We ran r2SCAN on Sn$_{2}$PdSr (Cmcm) and found that its ε′(633 nm) is -1.9 and its imaginary part of the dielectric function at 633 nm is 12.

We ran r2SCAN on TlPtFr (C2/m) and found that its ε′(633 nm) is 2.5 and its imaginary part of the dielectric function at 633 nm is 12.

We ran r2SCAN on MgVCoRu (F-43m) and found that its ε′(633 nm) is 5.2 and its imaginary part of the dielectric function at 633 nm is 48.

We ran r2SCAN on Zn$_{3}$Sc$_{2}$Ca (P4/mmm) and found that its ε′(633 nm) is -0.92 and its imaginary part of the dielectric function at 633 nm is 12.

When Au3In2Bi (Cmcm) is calculated with r2SCAN, the ε′(633 nm) is -22 and the imaginary part of the dielectric function at 633 nm is 20.

We ran r2SCAN on Ca2CuGa (P21/m) and found that its ε′(633 nm) is -8.1 and its imaginary part of the dielectric function at 633 nm is 9.6.

We ran r2SCAN on ZnPdCa (C2/m) and found that its ε′(633 nm) is -11 and its imaginary part of the dielectric function at 633 nm is 16.

We ran r2SCAN on Ga$_{4}$Ag$_{4}$Ba$_{3}$ (Immm) and found that its ε′(633 nm) is -12 and its imaginary part of the dielectric function at 633 nm is 10.

We ran r2SCAN on Zn$_{4}$CuMg$_{5}$ (P4/mmm) and found that its ε′(633 nm) is -31 and its imaginary part of the dielectric function at 633 nm is 10.

When In (P4$_{1}$32) is calculated with r2SCAN, the ε′(633 nm) is -40 and the imaginary part of the dielectric function at 633 nm is 17.

When Au$_{3}$PdSc$_{4}$ (Pmmm) is calculated with r2SCAN, the ε′(633 nm) is -3.8 and the imaginary part of the dielectric function at 633 nm is 5.1.

We ran r2SCAN on ordered Hf$_{0.5}$Ti$_{0.5}$Ni (P2$_{1}$/m) and found that its ε′(633 nm) is 1.1 and its imaginary part of the dielectric function at 633 nm is 21.

We ran r2SCAN on AgYSi (Pnma) and found that its ε′(633 nm) is 7.2 and its imaginary part of the dielectric function at 633 nm is 24.

We ran r2SCAN on CuYCaAs$_{2}$ (P6$_{3}$mc) and found that its ε′(633 nm) is 21 and its imaginary part of the dielectric function at 633 nm is 22.

We ran r2SCAN on Y4Rh3Si (Pmm2) and found that its ε′(633 nm) is -3.0 and its imaginary part of the dielectric function at 633 nm is 23.

When Al$_{2}$Ga$_{2}$Sr (P4/nmm) is calculated with r2SCAN, the ε′(633 nm) is 10 and the imaginary part of the dielectric function at 633 nm is 29.

We ran r2SCAN on ZnY$_{4}$N$_{2}$S (P$\bar{6}$m2) and found that its ε′(633 nm) is 0.56 and its imaginary part of the dielectric function at 633 nm is 6.2.

When AlNi$_{9}$Mn$_{2}$ (P4/mmm) is calculated with r2SCAN, the ε′(633 nm) is -1.4 and the imaginary part of the dielectric function at 633 nm is 31.

We ran r2SCAN on Cu$_{3}$Hf$_{2}$Sc$_{3}$ (Immm) and found that its ε′(633 nm) is -2.7 and its imaginary part of the dielectric function at 633 nm is 14.

We ran r2SCAN on In$_{13}$Mg$_{3}$ (P4/mmm) and found that its ε′(633 nm) is -43 and its imaginary part of the dielectric function at 633 nm is 13.

We ran r2SCAN on InScY (I4mm) and found that its ε′(633 nm) is 0.06 and its imaginary part of the dielectric function at 633 nm is 17.

We ran r2SCAN on Ga$_{8}$Pd$_{3}$Mg$_{3}$ (Immm) and found that its ε′(633 nm) is -6.1 and its imaginary part of the dielectric function at 633 nm is 28.

We ran r2SCAN on Ni$_{4}$Y$_{3}$Si$_{4}$ (Immm) and found that its ε′(633 nm) is 5.9 and its imaginary part of the dielectric function at 633 nm is 17.

We ran r2SCAN on Zn$_{5}$NiSc$_{6}$ (Cmmm) and found that its ε′(633 nm) is 2.0 and its imaginary part of the dielectric function at 633 nm is 14.